Calculated properties

| crystal | symmetry | case | theory | remark | result |
|---|---|---|---|---|---|
| PtTe | P63/mmc | (10-10) surface, 7.3 Å film | GGA-PBEsol | - | surface energy 0.5 J/m² |
| (11-20)-oriented delafossite copper aluminum dioxide surface | #166 | 10.0 Å thick film | HSE | - | E_vac − E_VBM 5.4 eV |
| montroydite (mercury monoxide) | #62 | Fe_Hg defect, on 1 of 16 sublattice sites | HSE | doubtful: it includes the strain energy of another functional's geometry | substitution energy E_sub -1.5 eV |
| Ti5Ge2Si | #69 | neutral Si_Ti defect (11-fold site), 32-atom supercell, referenced to the pure elements | r2SCAN+SOC | doubtful: it includes the strain energy of another functional's geometry | formation enthalpy 1.5 eV |
| (110)-oriented MnHf4 surface | #87 | 10.9 Å thick film | vdW-DF-cx | doubtful: it includes the strain energy of another functional's geometry | surface energy 1.9 J/m² |
| Zr3SiO8 | #121 | S_O defect (4-fold site), on 1 of 32 sublattice sites | SevenNet-0 (machine-learned potential) | - | substitution energy E_sub 4.2 eV |
| (100)-oriented AuCoHf2 surface | #11 | 10.0 Å thick film | HISS | doubtful: it includes the strain energy of another functional's geometry | surface energy 1.9 J/m² |
| (110)-oriented ordered Ba0.5Sr0.25Ca0.25 surface | #216 | 6.6 Å thick film | r2SCAN+SOC | - | surface energy 0.4 J/m² |
| (110)-oriented ordered AlP0.5As0.5 surface | #122 | 5.9 Å thick film | HLE16 | - | EA 5.6 eV |
| (101)-oriented RhBaB surface | #129 | 10.8 Å thick film | r²SCAN | - | average nearest-neighbor distance 2.390 Å; slab thickness d between the centres of the outermost atoms 9.376 Å; minimum distance between any two atoms 2.029 Å |
| Ti3ZnAl | Cmcm | (110) surface, 7.6 Å film | MS-PBEl | - | work function Φ 3.5 eV |
| HfGe2SiO8 | #6 | Ag_Si defect, on 1 of 4 sublattice sites | GGA-PBEsol | - | substitution energy E_sub 8.9 eV |